Calculated properties

Calculations on ZrSn₄S₄Se₆ (P3m1, No. 156) with rev-vdW-DF2 yield a median energy of optical transitions of 3.651 eV and a hole conductivity effective mass (directional harmonic mean) of 0.650 m₀.
Calculations on CaH2 (P42/mnm) with PBEsol yield a median energy of optical transitions of 6.069 eV and a total-energy difference E − E_P63/mmc of 114.4 meV atom⁻¹.
With PBEsol, we obtain for Ga2Al2NAs3 (P-4m2) (+1.5% biaxial strain in the (001) plane) a median energy of optical transitions of 4.099 eV, an elastic strain energy of 3.382 meV atom⁻¹ and a mean in-plane stress σ_∥ (positive = tensile) of 1.845 GPa.
With HLE17, we obtain for YInCl₆ (C2/c, No. 15) a median energy of optical transitions of 9.444 eV.
With G0W0+BSE, we obtain for BaSn₂O₃ (C2/c, No. 15) (P = 2 GPa) a median energy of optical transitions of 5.098 eV.
Calculations on CsICl₆ (R3̄, No. 148) with HSE06+BSE yield a median energy of optical transitions of 7.248 eV.
Calculations on carbon dioxide (R3̄m, No. 166) with DD-PBE0 (remark: doubtful: the result may have an error that comes from the set-up or the analysis) yield a median energy of optical transitions of 15.59 eV.
Calculations on KNaCu₂C₄ (P4/mmm, No. 123) with r²SCAN yield a median energy of optical transitions of 4.333 eV.
Calculations on magnesium aluminate spinel (Fd3̄m, No. 227) (uniaxially strained by +1.5% along [111]) with PBEsol yield a median energy of optical transitions of 12.38 eV, an elastic strain energy of 2.162 meV atom⁻¹ and a tension-positive uniaxial stress of 5.133 GPa.
Calculations on NaZrPO5 (C2/c) (+2.4% biaxial strain in the (001) plane) with PBEsol yield a median energy of optical transitions of 9.232 eV, an elastic strain energy of 6.544 meV atom⁻¹ and a mean in-plane stress σ_∥ (positive = tensile) of 3.606 GPa.
With r²SCAN, we obtain for AuTlI₄ (C2/m, No. 12) a median energy of optical transitions of 3.202 eV.
With PBEsol, we obtain for Pb2SnZnSe4 (Pm) (on the lattice of Pb2SnZnS4) a median energy of optical transitions of 3.210 eV.
Calculations on Ca₄TeSF₄ (Cmmm, No. 65) (uniaxially strained by -1.2% along [010]) with r²SCAN yield a median energy of optical transitions of 6.370 eV, an elastic strain energy of 0.993 meV atom⁻¹ and a tension-positive uniaxial stress of -1.241 GPa.
Calculations on CClN (I4mm, No. 107) (P = 2 GPa) with HSE06+BSE yield a median energy of optical transitions of 8.771 eV.
Calculations on SrPbMgH₆ (P3m1, No. 156) ([0001], [11̄00] shear strain component = +2.4%) with HSE06+BSE yield a median energy of optical transitions of 4.117 eV.
With revTPSS, we obtain for BaZn₂As₂ (P3̄m1, No. 164) a median energy of optical transitions of 3.079 eV.
Calculations on β-magnesium orthosilicate with EV93 yield a median energy of optical transitions of 13.07 eV.
Calculations on WTeO₆ (P3̄, No. 147) with HSE06 yield a median energy of optical transitions of 6.364 eV.
Calculations on TiSnPtSe₆ (P3m1, No. 156) (uniaxially strained by -1% along [11̄00]) with r2SCAN+D3(BJ) yield a median energy of optical transitions of 2.575 eV, an elastic strain energy of 0.842 meV atom⁻¹ and a tension-positive uniaxial stress of -1.150 GPa.
Calculations on As₂SSe₂ (C2/m, No. 12) (P = 2 GPa) with r2SCAN+D3(BJ) yield a median energy of optical transitions of 2.835 eV.
Calculations on LiAgSiSSe₂ (P2₁, No. 4) with r²SCAN yield a median energy of optical transitions of 5.970 eV.
Calculations on MgB2GeO6 (R-3) with PBEsol yield a median energy of optical transitions of 11.37 eV.
Calculations on SnGe₂SiS₈ (P4̄, No. 81) with PBEsol yield a median energy of optical transitions of 5.339 eV.
With PBEsol, we obtain for Sc₃AlO₆ (R3, No. 146) a median energy of optical transitions of 8.082 eV.